First-principles data

RaYCuSe3 (radium yttrium copper selenide) [Cmcm] | r2SCAN+rVV10 | mean Bader charge (Ra): 1.49 e | mean Bader charge (Y): 1.95 e | mean Bader charge (Cu): 0.30 e | mean Bader charge (Se): -1.25 e
Mg6GaSi [Amm2] | DFT (r2SCAN) | mean Bader charge (Mg): 0.99 e | mean Bader charge (Ga): -2.91 e | mean Bader charge (Si): -3.01 e
C28H14Cl2N4 [P-1] | r2SCAN+rVV10 | mean Bader charge (C): 0.16 e | mean Bader charge (H): 0.09 e | mean Bader charge (N): -1.33 e | mean Bader charge (Cl): -0.19 e
Sr2ScInSe5 [Cmc21] | r2SCAN+rVV10 | mean Bader charge (Sr): 1.53 e | mean Bader charge (Sc): 1.81 e | mean Bader charge (In): 1.11 e | mean Bader charge (Se): -1.20 e
Cd2PaNpO8 (cadmium protactinium neptunium oxide) [Cmmm] | DFT (r2SCAN) | mean Bader charge (Cd): 1.41 e | mean Bader charge (Pa): 2.96 e | mean Bader charge (Np): 2.93 e | mean Bader charge (O): -1.09 e
CuC10N2H8I2Cl2 [P-1] | r2SCAN+rVV10 | mean Bader charge (N): -1.31 e | mean Bader charge (H): 0.11 e | mean Bader charge (Cu): 1.05 e | mean Bader charge (C): 0.16 e | mean Bader charge (I): 0.18 e | mean Bader charge (Cl): -0.64 e
La6AuZn5 [Immm] | DFT (r2SCAN) | mean Bader charge (La): 1.19 e | mean Bader charge (Au): -1.69 e | mean Bader charge (Zn): -1.09 e
ordered Mg0.5Hg0.5I [R-3m] | r2SCAN+rVV10 | mean Bader charge (Mg): 1.68 e | mean Bader charge (Hg): -0.01 e | mean Bader charge (I): -0.83 e
LiAgPdF5 (lithium silver palladium fluoride) [C2/c] | DFT (r2SCAN) | mean Bader charge (Li): 0.92 e | mean Bader charge (Ag): 0.83 e | mean Bader charge (Pd): 1.61 e | mean Bader charge (F): -0.67 e
CaScFe2Si2C [Cm] | DFT (r2SCAN) | mean Bader charge (Ca): 1.36 e | mean Bader charge (Sc): 1.65 e | mean Bader charge (Fe): -0.22 e | mean Bader charge (Si): -0.59 e | mean Bader charge (C): -1.39 e
La2ScSi2 (lanthanum scandium silicide) [Immm] | DFT (r2SCAN) | mean Bader charge (La): 1.18 e | mean Bader charge (Sc): 1.04 e | mean Bader charge (Si): -1.70 e
HfCo4In [F-43m] | DFT (r2SCAN) | mean Bader charge (Hf): 1.53 e | mean Bader charge (Co): -0.41 e | mean Bader charge (In): 0.12 e
Rb2AgAcBr6 (rubidium silver actinium bromide) [P21/c] | r2SCAN+rVV10 | mean Bader charge (Rb): 0.85 e | mean Bader charge (Ag): 0.56 e | mean Bader charge (Ac): 2.14 e | mean Bader charge (Br): -0.73 e
BaRu4B4 (barium ruthenium boride) [P42/n] | DFT (r2SCAN) | mean Bader charge (Ba): 1.23 e | mean Bader charge (Ru): -0.08 e | mean Bader charge (B): -0.23 e
La6GeAs3Cl2 [C2/m] | r2SCAN+rVV10 | mean Bader charge (La): 1.54 e | mean Bader charge (Ge): -1.95 e | mean Bader charge (As): -1.80 e | mean Bader charge (Cl): -0.94 e
intermetallic NbRh6Ir2 [C2/m] | DFT (r2SCAN) | mean Bader charge (Nb): 1.54 e | mean Bader charge (Rh): -0.12 e | mean Bader charge (Ir): -0.42 e
ErTiGe (erbium titanium germanide) [P4/nmm] | DFT (r2SCAN) | mean Bader charge (Er): 1.43 e | mean Bader charge (Ti): 0.75 e | mean Bader charge (Ge): -2.18 e
Li2CeLuF8 (lithium cerium lutetium fluoride) [I-4] | r2SCAN+U | mean Bader charge (Li): 0.92 e | mean Bader charge (Ce): 2.36 e | mean Bader charge (Lu): 2.38 e | mean Bader charge (F): -0.82 e
PbIr4S8 (lead iridium sulfide) [C2] | DFT (r2SCAN) | mean Bader charge (Pb): 1.01 e | mean Bader charge (Ir): 0.61 e | mean Bader charge (S): -0.43 e
V12Si3P [Pmmm] | DFT (r2SCAN) | mean Bader charge (V): 0.51 e | mean Bader charge (Si): -1.48 e | mean Bader charge (P): -1.67 e
TlFeF3 (thallium iron fluoride) [Cmmm] | r2SCAN+U | mean Bader charge (Tl): 0.88 e | mean Bader charge (Fe): 1.60 e | mean Bader charge (F): -0.83 e
CsBr2 (cesium bromide) [I4/mmm] | r2SCAN+rVV10 | mean Bader charge (Cs): 0.85 e | mean Bader charge (Br): -0.42 e
intermetallic Ca3Pd2Ga4 [C2/m] | DFT (r2SCAN) | mean Bader charge (Ca): 1.39 e | mean Bader charge (Pd): -1.10 e | mean Bader charge (Ga): -0.49 e
La2Rh4InGe3 (lanthanum rhodium indium germanide) [P-4m2] | DFT (r2SCAN) | mean Bader charge (La): 1.60 e | mean Bader charge (Rh): -0.84 e | mean Bader charge (In): 0.37 e | mean Bader charge (Ge): -0.07 e